First-principles data

At the r2SCAN on HSE06 geometries level, Mn incorporated on the Al sublattice in wurtzite AlN (charge 0, spin 2, about C3v symmetry, nucleus: Al with 4 N at 1.89 to 1.92 Å, 4.93 Å from the atom with the most spin) (remark: the isotropic part lacks core polarization) shows an isotropic ²⁷Al hyperfine coupling a of 0.17 MHz and an axial ²⁷Al hyperfine coupling b (A∥ = a + 2b) of 0.14 MHz.